Formula & Symmetry & Functional & Remark & Result \\
\hline
lithium bismuth sulfide Li₅BiS₄ & Immm, orthorhombic & HSE06 & with spin-orbit coupling & energy above competing phases 52 meV/atom \\
silver platinum oxide AgPtO₂ & P2/m, monoclinic & HSE06 & with spin-orbit coupling & energy above competing phases 38 meV/atom \\
Au₂BaSiS₄ & I222, orthorhombic & r2SCAN+rVV10 & with spin-orbit coupling & energy above competing phases 41 meV/atom \\
bismuth iron oxide Bi₂FeO₆ & P312, trigonal & r2SCAN+U & with spin-orbit coupling & energy above competing phases 84 meV/atom \\
thallium lead oxide Tl₂PbO₄ & Pnma, orthorhombic & r²SCAN & with spin-orbit coupling & energy above competing phases 51 meV/atom \\
thallium lanthanum telluride TlLaTe₄ & P4/nbm, tetragonal & r2SCAN+rVV10 & with spin-orbit coupling & energy above competing phases 31 meV/atom \\
CaAs₂P & P1̄, triclinic & r2SCAN+rVV10 & - & energy above competing phases 24 meV/atom; cohesive energy 3.67 eV/atom; states at Fermi level 0.01 per eV per atom \\
CaAu6Bi2 & P3m1 & r2SCAN+rVV10 & with spin-orbit coupling & energy above competing phases 31 meV/atom \\
aurous sulfide & Pn3̄m, cubic & rev-vdW-DF2 & with spin-orbit coupling & energy above competing phases 61 meV/atom \\
Lu-Au-Bi compound Lu₃Au₃Bi₄ & I4̄3d, cubic & HSE06 & with spin-orbit coupling & energy above competing phases 57 meV/atom \\
magnesium beryllium tin phosphide MgBeSn₂P₄ & I4̄, tetragonal & r²SCAN & with spin-orbit coupling & energy above competing phases 31 meV/atom \\
mercury zirconium sulfide HgZrS₂ & P1̄, triclinic & rev-vdW-DF2 & with spin-orbit coupling & energy above competing phases 37 meV/atom \\
Th-Mn-Hg compound Th₆MnHg₂ & P6̄2m, hexagonal & r²SCAN & with spin-orbit coupling & energy above competing phases 46 meV/atom \\
CdAg₂SiTe₂Se₂ & C2, monoclinic & r2SCAN+rVV10 & with spin-orbit coupling & energy above competing phases 61 meV/atom \\
Ti-Nb-Bi compound Ti₂NbBi & P4₂/mmc, tetragonal & r2SCAN+rVV10 & with spin-orbit coupling & energy above competing phases 72 meV/atom \\
neodymium aluminum oxide Nd₃AlO₆ & Cmc2₁, orthorhombic & r²SCAN & - & energy above competing phases 18 meV/atom \\
SiAs4Te7 & P-3m1 & r2SCAN+D4 & with spin-orbit coupling & energy above competing phases 83 meV/atom \\
lutetium gold oxide LuAuO₂ & R3̄m, rhombohedral & HSE06 & with spin-orbit coupling & energy above competing phases 47 meV/atom \\
Li2HgGeO4 & I-42m & r2SCAN+rVV10 & with spin-orbit coupling & energy above competing phases 41 meV/atom \\
FeRh4Si2 & R-3m & r²SCAN & - & energy above competing phases -1 meV/atom \\
lutetium bismuth oxide LuBi₃O₆ & R3̄, rhombohedral & HSE06 & with spin-orbit coupling & energy above competing phases 74 meV/atom \\
La4TaN5 & I4 & r²SCAN & with spin-orbit coupling & energy above competing phases 31 meV/atom \\
Sc-Pd-In compound ScPd₂In₂ & P3̄m1, trigonal & r²SCAN & - & energy above competing phases 6 meV/atom; states at Fermi level 0.32 per eV per atom \\
Sc3Hf2Sb3 & P63/mcm & r2SCAN+rVV10 & with spin-orbit coupling & energy above competing phases 31 meV/atom \\